Calculated properties

monoclinic HfO₂, substitutional vanadium impurity at the Hf site, spin magnetic moments of 1 and 0 μB in charge states +2 and +1, respectively | DFT-HSE06 (remark: the same atoms are lower as another defect; such energies were too low in their lab check) | classical (Franck-Condon) emission energy for radiative electron capture at charge +2: 4.12 eV